Calculated properties

According to HSE06 ΔSCF on r2SCAN geometries, a Zn atom (with a share of the trapped electrons; neighbours O at 1.97, 2.02 and 2.14 Å; nearest metal Zn at 2.55 Å; 1.67 Å from the defect) at an O vacancy (charge 0; the missing O was bonded to 4 Zn; nearest metals Zn at 1.7 Å, Zn at 1.9 Å, Zn at 1.9 Å, Zn at 3.0 Å and In at 3.4 Å) in amorphous multicomponent oxide with In, Ga and Zn cations in a mole ratio of 1:1:4 (remark: not checked against measurements; a learned potential made the glass) has a core-level Zn 2p binding-energy shift (relative to its element's mean in the defect-free film) of 0.04 eV.

According to LAK on r2SCAN geometries, an O atom (neighbours Zn at 1.84 Å (which has 3 O), Zn at 1.97 Å (4 O), In at 2.00 Å (4 O); 3.33 Å from the defect) at an O vacancy (charge +1; the missing O was bonded to 1 In, 1 Ga and 2 Zn; nearest metals In at 1.8 Å, Zn at 2.2 Å, Zn at 2.6 Å, Ga at 3.0 Å and Ga at 3.6 Å) in amorphous multicomponent oxide with In, Ga and Zn cations in a mole ratio of 3:1:2 (remark: a learned potential made the glass; this form is never the stable one in HSE06) has a net s spin on the atom (in its PAW sphere) of 0.003 electrons and a net p spin on the atom (in its PAW sphere) of 0.050 electrons.

At the DFT-HSE06 level, nitrogen incorporated in place of oxygen in an amorphous oxide of In, Ga and Zn in the atomic ratio 4:1:1 (at an O site with original In–O bond lengths of 2.05, 2.18, 2.26 and 2.46 Å) (remark: a learned potential made the glass; not checked against measurements, and a related check on crystals missed; the RPA puts such levels lower in energy; one site in one model) shows a transition level below conduction band (+1/-1) of 0.35 eV.

At the HSE06 on r2SCAN+rVV10 geometries level, Pca2₁ Hf0.5Zr0.5O2 with 6.25% Gd on cation sites, compensated by vacancies on 1.56% of O sites (+3% biaxially strained (111) film, disorder represented by a single Hf15Zr15Gd2O63 SQS, concerted polarization flip via Pbcm as the oxygens pass between cations from one side of their plane to the other) (remark: 4f levels left out) shows a calculated band gap (at the transition state) of 4.98 eV.